Computed values

Formula; Space group; Functional; Remark; Energy of mixing from SiC and SnC in the F-43m structure [meV/atom]
SnSi3C4; P-43m; LDA; doubtful: it includes the strain energy of another functional's geometry; 87.24
SnSiC2; P-4m2; LDA; -; 96.55